monoclinic Sc2Pd2GaAl3 (Cm) by r2SCAN → states at the Fermi level 0.42 per eV per atom
monoclinic NiSb2F8·6H2O (P21/c) by r²SCAN+U+rVV10 → net magnetic moment 0.07 μB/atom
tetragonal VAl2 (I41/amd) by r2SCAN → reflectance (450 nm) 41 %, reflectance (550 nm) 46 %, reflectance (633 nm) 49 %, reflectance (650 nm) 50 %
orthorhombic YRh2P (Cmcm) by r2SCAN → field gradient Vzz (Y) -3.35 ×10²¹ V/m², field gradient's asymmetry (Y) 0.50, field gradient Vzz (P) -4.11 ×10²¹ V/m², field gradient's asymmetry (P) 0.01
VOF2 (Cc) by r²SCAN+U → mean electron effective mass 3.70 m_e
orthorhombic BaSr2SnCl8 (Pmmm) by r²SCAN+rVV10 → nearest neighbours (Sn–Cl) 2.96 Å, nearest neighbours (Sr–Cl) 3.00 Å, nearest neighbours (Ba–Cl) 3.10 Å
orthorhombic NbRhIn (Immm) by r2SCAN → states at the Fermi level per eV per atom of its element (Nb 4d) 0.71, states at the Fermi level per eV per atom of its element (Rh 4d) 0.26, states at the Fermi level per eV per atom of its element (In 5s) 0.014, states at the Fermi level per eV per atom of its element (In 5p) 0.14
CaLaIr2Ga (Imm2) by r2SCAN → permittivity at 633 nm (ε1) 0.35, permittivity at 633 nm (ε2) 15
La2MgCoAl (P4/mmm) by r2SCAN → magnetisation 0.052 T, spin polarisation at Fermi level 0.0 %
orthorhombic magnesium zirconium trioxide (Pnma) by r2SCAN → quadrupole coupling size (Zr) 33.8 MHz, highest NQR line (Zr) 10.0 MHz
tetragonal Rh4PtZn2Sn (P4/mmm) by r2SCAN → field gradient Vzz (Rh) 2.16 ×10²¹ V/m², field gradient's asymmetry (Rh) 0.75, field gradient Vzz (Sn) 1.01 ×10²¹ V/m², field gradient's asymmetry (Sn) 0.00
trigonal CuAs2Se (P3m1) by r²SCAN+rVV10 → mean Bader basin volume (Cu) 14.1 Å³, mean Bader basin volume (As) 22.3 Å³, mean Bader basin volume (Se) 24.9 Å³
monoclinic IrI2Cl (C2/m) by r²SCAN+rVV10 → electron mass (at 4° from [101]) 0.70 m_e, electron mass (along b) 0.96 m_e, electron mass (at 4° from [10−1]) 3.5 m_e
orthorhombic Li5SbS4Cl2 (Amm2) by r²SCAN + spin-orbit coupling → valence spin splitting 0.00 meV, conduction spin splitting 0.00 meV
elpasolite Rb2KScF6 by r2SCAN → formation energy -3.56 eV/atom
monoclinic C13H16N2O9 (P21) by HSE06 → theoretical least direct gap 4.77 eV, theoretical band gap with spin-orbit coupling 4.77 eV
tetragonal TaRh5Zn4 (P4/mmm) by r2SCAN → states at the Fermi level 0.39 per eV per atom
L21 TmAg2In by r2SCAN → electrons per atom (filled shells, In 5p) 2.7, band centre from the Fermi level (filled shells, In 5p) -2.66 eV
rhombohedral Ho6WO12 (R-3) by r2SCAN → elastic constant (C11) 261 GPa, elastic constant (C12) 131 GPa, elastic constant (C13) 102 GPa, elastic constant (C33) 287 GPa, elastic constant (C44) 82.8 GPa, elastic constant (C14) -7.9 GPa
orthorhombic Y7Fe2Te2 (Imm2) by r2SCAN → elastic constant (C44) 35.0 GPa, elastic constant (C55) 38.6 GPa, elastic constant (C66) 43.8 GPa
tetragonal Ni15CuAl4 (P4/mmm) by r2SCAN → nearest neighbours (Ni–Cu) 2.48 Å, nearest neighbours (Ni–Ni) 2.48 Å, nearest neighbours (Ni–Al) 2.49 Å
tetragonal VIrPt2 (P4/mmm) by r2SCAN → sizes of spin moments (with spin-orbit coupling, V) 1.37 μB, sizes of spin moments (with spin-orbit coupling, Ir) 0.30 μB, net spin moment (with spin-orbit coupling) 0.94 μB per formula unit
monoclinic Hf2CoGa (P21/m) by r2SCAN → electrons per atom (filled shells, Ga 4p) 2.6, band centre from the Fermi level (filled shells, Ga 4p) -2.62 eV
trigonal TaVC (P3m1) by r2SCAN → interband ε2 (3 eV) 19, interband ε2 (5 eV) 11
trigonal HgRu2O6 (P-31m) by r2SCAN → net magnetic moment 0.00 μB/atom
monoclinic La2RhPd (C2/m) by r2SCAN → interband ε2 (0.5 eV) 25, interband ε2 (0.75 eV) 16, interband ε2 (1 eV) 24, interband ε2 (1.25 eV) 22, interband ε2 (1.5 eV) 20, interband ε2 (2 eV) 22
tetragonal FePd5P (P4/mmm) by r2SCAN → shear modulus 69.5 GPa, Young's modulus 185 GPa, Poisson ratio 0.33, density 10 g/cm³, hydrostatic bulk modulus 184 GPa, universal anisotropy index 0.53
Cu2Au5Si (Cmcm) by r2SCAN → interband ε2 (0.5 eV) 109, interband ε2 (0.75 eV) 73, interband ε2 (1 eV) 47, interband ε2 (1.25 eV) 37, interband ε2 (1.5 eV) 31, interband ε2 (2 eV) 15
rhombohedral Tl2Sr(SeO4)2 (R-3m) by r2SCAN → mean Bader charge (Tl) 0.85 e, mean Bader charge (Sr) 1.72 e, mean Bader charge (Se) 2.94 e, mean Bader charge (O) -1.16 e
triclinic C20H36N4O4P2S4 (P-1) by r²SCAN+rVV10 → energy above hull 138 meV/atom, cohesive energy 4.40 eV/atom, density 1.40 g/cm³
orthorhombic Sr2ZnGa5 (Cmcm) by r2SCAN → absorption of a small sphere in water (400 to 700 nm) 12 μm²/μm³, absorption of a small sphere in water (700 to 1350 nm) 4.7 μm²/μm³
tetragonal CaCu8P4 (I4/m) by r2SCAN (remark: elastically unstable) → elastic constant (C11) 120 GPa, elastic constant (C12) 119 GPa, elastic constant (C13) 61.7 GPa, elastic constant (C33) 159 GPa, elastic constant (C44) 31.8 GPa, elastic constant (C66) 9.5 GPa